Computed values

Within r2SCAN molecular dynamics, one impact of a neutral 15 eV Ar atom on fluorinated monoclinic HfO2(-111) at a coverage of 18.3 F nm⁻² (incident along the normal, aimed at a point 0.1 Å from the middle of the widest gap between the top atoms, on a line that passes 1.73 Å from F 1.0 Å above the top and 1.85 Å from F 0.3 Å above the top, slab at 0 K, depths below the host's highest atom, negative above it) (remark: the total energy wasn't well conserved; one trajectory, not a mean) is found to have an instantaneous projectile kinetic energy (t = 1.3 fs) of 15.03 eV, an instantaneous projectile kinetic energy (t = 8.9 fs) of 15.02 eV, an instantaneous projectile kinetic energy (t = 16.6 fs) of 14.65 eV, an instantaneous projectile kinetic energy (t = 24.5 fs) of 12.85 eV, an instantaneous projectile kinetic energy (t = 33.5 fs) of 5.88 eV and an instantaneous projectile kinetic energy (t = 37.7 fs) of 1.96 eV.
Within r2SCAN molecular dynamics, one impact of a neutral 25 eV H atom on Mo(110) without adsorbates (normally incident on a substrate at 0 K, aimed 0.1 Å off the outermost molybdenum atom, along a line 0.10 Å from top-layer molybdenum and 1.47 Å from molybdenum 2.1 Å beneath the top, depths from the outermost substrate atom, negative on the vacuum side) (remark: one trajectory, not a mean; leaves out the loss to the electrons, which may be larger) is found to have an instantaneous projectile kinetic energy (t = 0.1 fs) of 25.64 eV, an instantaneous projectile kinetic energy (t = 1 fs) of 26.81 eV, an instantaneous projectile kinetic energy (t = 1.9 fs) of 27.00 eV, an instantaneous projectile kinetic energy (t = 2.8 fs) of 13.82 eV, an instantaneous projectile kinetic energy (t = 3.4 fs) of 0.41 eV and an instantaneous projectile kinetic energy (t = 4.3 fs) of 23.05 eV.
One impact of a neutral 25 eV Ar atom on bare Cu(111) (incident along the normal, on a line that passes 1.39 Å from Cu at the top and 1.43 Å from Cu at the top, slab at 0 K, depths below the host's highest atom, negative above it) was studied in r2SCAN molecular dynamics (remark: one trajectory, not a mean), where its instantaneous projectile kinetic energy (t = 36.6 fs) equals 2.75 eV, its instantaneous projectile kinetic energy (t = 78.4 fs) equals 0.37 eV, its instantaneous projectile kinetic energy (t = 111.6 fs) equals 1.02 eV, its instantaneous projectile kinetic energy (t = 140.1 fs) equals 1.27 eV, its instantaneous projectile kinetic energy (t = 168.5 fs) equals 1.34 eV and its instantaneous projectile kinetic energy (t = 192.2 fs) equals 1.33 eV.
Within r2SCAN molecular dynamics, one impact of a neutral 35 eV Ar atom on bare W(110) (incident along the normal, on a line that passes 0.87 Å from W at the top and 0.84 Å from W 2.1 Å below the top, slab at 0 K, depths below the host's highest atom, negative above it) (remark: one trajectory, not a mean) is found to have an instantaneous projectile kinetic energy (t = 1 fs) of 35.02 eV, an instantaneous projectile kinetic energy (t = 6 fs) of 34.98 eV, an instantaneous projectile kinetic energy (t = 11 fs) of 34.75 eV, an instantaneous projectile kinetic energy (t = 16 fs) of 33.68 eV, an instantaneous projectile kinetic energy (t = 21.3 fs) of 26.81 eV and an instantaneous projectile kinetic energy (t = 26.4 fs) of 10.61 eV.
One impact of a neutral 30 eV Ar atom on (0001) face of graphite (incidence ⊥ surface, two top-layer C atoms 0.08 and 1.36 Å off the incident axis, slab T = 0 K, depth from the top host atom (+ below, − above)) was studied in r2SCAN molecular dynamics (remark: one trajectory, not a mean), where its instantaneous projectile kinetic energy (t = 69 fs) equals 3.27 eV, its instantaneous projectile kinetic energy (t = 82.2 fs) equals 6.93 eV and its instantaneous projectile kinetic energy (t = 93.3 fs) equals 7.42 eV.
Within r2SCAN molecular dynamics, one impact of a neutral 14.3 eV Xe atom on Pt(111) without adsorbates (polar angle of incidence 45°, impact parameters of 1.08 Å and 1.87 Å with respect to two first-layer Pt atoms, surface temperature 0 K, depth counted downward from the top host atom) (remark: one trajectory, not a mean) is found to have an instantaneous projectile kinetic energy (t = 1.3 fs) of 14.37 eV, an instantaneous projectile kinetic energy (t = 16.5 fs) of 14.41 eV, an instantaneous projectile kinetic energy (t = 30.6 fs) of 14.42 eV, an instantaneous projectile kinetic energy (t = 44.8 fs) of 14.28 eV, an instantaneous projectile kinetic energy (t = 59 fs) of 13.64 eV and an instantaneous projectile kinetic energy (t = 73.9 fs) of 11.92 eV.
Within r2SCAN molecular dynamics, one impact of a neutral 25 eV Ar atom on rearranged form of amorphous SiO2 with F (incident along the normal, aimed at a point 0.1 Å from the middle of the widest gap between the top atoms, on a line that passes 1.84 Å from F 0.5 Å below the top and 1.56 Å from O 1.2 Å below the top, slab at 0 K, depths below the host's highest atom, negative above it) (remark: the total energy wasn't well conserved; one trajectory, not a mean; a learned potential made the glass) is found to have an instantaneous projectile kinetic energy (t = 482.4 fs) of 0.58 eV.
Within r2SCAN molecular dynamics, one impact of a neutral 5 eV Cl atom on clean Si(100)-p(2×2) with buckled dimers (normally incident on a substrate at 0 K, aimed 0.1 Å off the outermost silicon atom, along a line 0.10 Å from top-layer silicon and 1.82 Å from silicon 1.4 Å beneath the top, depths from the outermost substrate atom, negative on the vacuum side) (remark: one trajectory, not a mean) is found to have an instantaneous projectile kinetic energy (t = 1.3 fs) of 5.73 eV, an instantaneous projectile kinetic energy (t = 12.4 fs) of 6.29 eV, an instantaneous projectile kinetic energy (t = 22.8 fs) of 7.55 eV, an instantaneous projectile kinetic energy (t = 32.3 fs) of 7.77 eV, an instantaneous projectile kinetic energy (t = 38.6 fs) of 2.37 eV and an instantaneous projectile kinetic energy (t = 67.6 fs) of 0.17 eV.
One impact of a neutral 25 eV Ar atom on p(2×2) buckled-dimer model of the bare Si0.5Ge0.5(100) surface (0° off-normal, 0 K slab, initial line of flight 0.68 Å from Ge (z = 4.4 Å) and 1.25 Å from Si (z = 5.8 Å), depth z positive into the slab from the outermost host atom) was studied in r2SCAN molecular dynamics (remark: one trajectory, not a mean), where its instantaneous projectile kinetic energy (t = 425.2 fs) equals 1.88 eV.